Crystal & Case & Theory & e²qQ/h for ²⁵Mg [MHz] & Local spin population from Voronoi analysis [electrons] \\
\hline
magnesia & oxygen–magnesium divacancy (VO–VMg), charge +1, spin 1/2, about C4v symmetry, nucleus: Mg with 6 O at 2.00 to 2.24 Å, 2.24 Å from the atom with the most spin & DD-PBE0 on HSE06 geometries & 6.89 & 0.010 \\